DFT results

Task: estimate the HISS result for a Cl(C) center in 3C-SiC (net magnetization 0 μB (q = +3), 1 μB (q = +2)) (remark: such values missed their lab check).
Answer: free-to-bound emission linewidth at 0 K (electron capture in charge state +3) 0.27 eV and photoluminescence linewidth at 0 K for recombination of a valence-band hole with the defect in charge state +2 0.28 eV

Task: estimate the HISS result for W on Hf's site next to interstitial H in monoclinic HfO2 (P21/c) (net spin 0 μB at charge +3 and 1 μB at charge +2) (remark: the pair isn't bound at some charges; such values missed their lab check).
Answer: free-to-bound emission linewidth at 0 K (electron capture in charge state +3) 0.58 eV

Q: What does HISS give for the (As(Ga)–Va(Ga)) defect complex in GaAs (net magnetization 1 μB (q = 0), 0 μB (q = -1)) (remark: such values missed their lab check)?
A: The free-to-bound emission linewidth at 0 K (electron capture in charge state 0) is 0.18 eV.

Task: estimate the DD-r2SCAN result for a Zr(Y) center in cubic Y2O3 (Y site type: 6 × O at mean 2.28 Å, spin polarization 1 μB at q = 0 and 0 μB at q = -1, metastable minimum used for q = -1) (remark: a lower electronic state was found; the host also self-traps holes; such values missed their lab check).
Answer: photoluminescence linewidth at 0 K for recombination of a valence-band hole with the defect in charge state -1 0.50 eV

Task: estimate the DD-r2SCAN result for an Y(Al) center in AlN (net magnetization 1 μB (q = +1), 0 μB (q = 0)) (remark: such values missed their lab check).
Answer: free-to-bound emission linewidth at 0 K (electron capture in charge state +1) 0.53 eV

Task: estimate the HISS result for the (As(C)–Va(C)) defect complex in C (Fd-3m, cubic) (net magnetization 2 μB (q = +1), 1 μB (q = 0)) (remark: such values missed their lab check).
Answer: free-to-bound emission linewidth at 0 K (electron capture in charge state +1) 0.23 eV and photoluminescence linewidth at 0 K for recombination of a valence-band hole with the defect in charge state 0 0.10 eV

Q: What does HISS give for a Cu(La) center in hexagonal La2O3 (P-3m1, trigonal) (net magnetization 0 μB (q = 0), 1 μB (q = -1)) (remark: it has rearranged away from the named sites; such values missed their lab check)?
A: The free-to-bound emission linewidth at 0 K (electron capture in charge state 0) is 0.60 eV.

Task: estimate the HISS result for a Re(Al) center in α-Al2O3 (net magnetization 0 μB (q = +4), 1 μB (q = +3)) (remark: an unsure charge correction; such values missed their lab check).
Answer: free-to-bound emission linewidth at 0 K (electron capture in charge state +4) 0.73 eV

Q: What does DD-r2SCAN give for In on Si's site next to Zn on Si's site in diamond cubic Si (Fd-3m) (net spin 1 μB at charge 0 and 0 μB at charge -1) (remark: depends on the cell's size; such values missed their lab check)?
A: The free-to-bound emission linewidth at 0 K (electron capture in charge state 0) is 0.08 eV and the photoluminescence linewidth at 0 K for recombination of a valence-band hole with the defect in charge state -1 is 0.05 eV.

Task: estimate the HISS result for F on O's site next to a vacancy of Ga in beta-Ga2O3 (C2/m) (on the Ga site with 4 O neighbours at a mean 1.84 Å and the O site with 3 Ga neighbours at a mean 1.91 Å, net spin 3 μB at charge +1 and 2 μB at charge 0, in a metastable form at charge 0) (remark: the spin is unsure; such values missed their lab check).
Answer: free-to-bound emission linewidth at 0 K (electron capture in charge state +1) 0.62 eV

Task: estimate the DD-r2SCAN result for the (Ge(Si)–P(Si)) defect complex in beta-Si3N4 (spin-polarized, total moment 1 μB at charge state 0 and 0 μB at charge state -1, not the lowest-energy structure but a metastable one at charge state -1) (remark: one charge is never the lowest (negative U); such values missed their lab check).
Answer: photoluminescence linewidth at 0 K for recombination of a valence-band hole with the defect in charge state -1 0.68 eV

Q: What does HISS give for Re on W's site in 2H-WSe2 (P63/mmc) (net spin 1 μB at charge 0 and 0 μB at charge -1) (remark: a lower electronic state was found; such values missed their lab check)?
A: The photoluminescence linewidth at 0 K for recombination of a valence-band hole with the defect in charge state -1 is 0.14 eV.

Task: estimate the DD-r2SCAN result for a Ni(B) center in BN (F-43m, cubic) (net magnetization 2 μB (q = +1), 3 μB (q = 0)) (remark: such values missed their lab check).
Answer: free-to-bound emission linewidth at 0 K (electron capture in charge state +1) 0.50 eV

Task: estimate the DD-r2SCAN result for an Ir(Zn) center in ZnO (net magnetization 0 μB (q = +3), 1 μB (q = +2)) (remark: such values missed their lab check).
Answer: free-to-bound emission linewidth at 0 K (electron capture in charge state +3) 0.48 eV

Task: estimate the DD-r2SCAN result for a Re(Cd) center in CdTe (spin-polarized, total moment 0 μB at charge state +1 and 1 μB at charge state 0, not the lowest-energy structure but a metastable one at charge state 0) (remark: a lower electronic state was found; such values missed their lab check).
Answer: free-to-bound emission linewidth at 0 K (electron capture in charge state +1) 0.12 eV and photoluminescence linewidth at 0 K for recombination of a valence-band hole with the defect in charge state 0 0.13 eV

Q: What does HISS give for F on O's site in cubic Sc2O3 (Ia-3) (net spin 1 μB at charge 0 and 0 μB at charge -1) (remark: such values missed their lab check)?
A: The photoluminescence linewidth at 0 K for recombination of a valence-band hole with the defect in charge state -1 is 0.58 eV.

Task: estimate the r2SCAN meta-GGA result for the (S(N)–Va(Ga)) defect complex in GaN (net magnetization 2 μB (q = 0), 1 μB (q = -1)) (remark: such values missed their lab check).
Answer: free-to-bound emission linewidth at 0 K (electron capture in charge state 0) 0.31 eV and photoluminescence linewidth at 0 K for recombination of a valence-band hole with the defect in charge state -1 0.31 eV

Q: What does HISS give for a Mn(Sn) center in cassiterite (SnO2) (net magnetization 4 μB (q = +1), 3 μB (q = 0)) (remark: such values missed their lab check)?
A: The free-to-bound emission linewidth at 0 K (electron capture in charge state +1) is 0.54 eV.

Q: What does DD-r2SCAN give for an As(O) center in m-ZrO2 (on O bonded to 4 Zr at 2.21 Å on average, magnetization 1 μB per cell at charge +4 and 0 μB per cell at charge +3) (remark: it has rearranged away from the named sites; one charge is never the lowest (negative U); the host also self-traps holes; such values missed their lab check)?
A: The photoluminescence linewidth at 0 K for recombination of a valence-band hole with the defect in charge state +3 is 0.49 eV.

Task: estimate the DD-r2SCAN result for Al on Zn's site next to a vacancy of Ga in InGaZnO4 (P2/m) (with its cations ordered, net spin 1 μB at charge -1 and 0 μB at charge -2) (remark: one charge is never the lowest (negative U); the same atoms are lower as another defect; such values missed their lab check).
Answer: photoluminescence linewidth at 0 K for recombination of a valence-band hole with the defect in charge state -2 0.46 eV

Task: estimate the DD-r2SCAN result for the (C(Ge)–N(Ge)) defect complex in Ge (net magnetization 1 μB (q = -2), 0 μB (q = -3)) (remark: it has rearranged away from the named sites; one charge is never the lowest (negative U); depends on the cell's size; such values missed their lab check).
Answer: photoluminescence linewidth at 0 K for recombination of a valence-band hole with the defect in charge state -3 0.06 eV

Q: What does HSE06 hybrid DFT give for a Nb(In) center in InP (net magnetization 0 μB (q = +2), 1 μB (q = +1)) (remark: such values missed their lab check)?
A: The free-to-bound emission linewidth at 0 K (electron capture in charge state +2) is 0.15 eV.

Task: estimate the DD-r2SCAN result for a N(O) center in HfZrO4 (Pc, monoclinic) (O site, 2 Hf + 2 Zr neighbours at a mean 2.19 Å, net moment 0 μB at charge +5 and 1 μB at charge +4, metastable form at charge +5) (remark: it has rearranged away from the named sites; a lower electronic state was found; one charge is never the lowest (negative U); an unsure charge correction; a lower structure may be missing; such values missed their lab check).
Answer: free-to-bound emission linewidth at 0 K (electron capture in charge state +5) 0.59 eV